{"compound": "triclinic Hf₂TiSe₄S₂", "space_group": "P1̄, no. 2", "method": "PET-MAD-S 1.6 (machine-learned potential)", "remark": "doubtful: it includes the strain energy of another functional's geometry", "excess enthalpy over a mechanical mixture of R3̄ Hf₂TiSe₆ and R3̄ Hf₂TiS₆ [meV per atom]": 2.064}
{"compound": "triclinic Hf₂TiSeS₅", "space_group": "P1, no. 1", "method": "HSE03", "remark": "doubtful: it includes the strain energy of another functional's geometry", "excess enthalpy over a mechanical mixture of R3̄ Hf₂TiSe₆ and R3̄ Hf₂TiS₆ [meV per atom]": 0.175}